With PBEsol, we obtain for Ag$_{2}$NiSn in Pmn2$_{1}$, orthorhombic (-2.4% equibiaxial strain in (010)) a longest distance from Ag to its first shell of neighbours of 3.027 Å and a strain normal to the (010) plane of 3.889 %.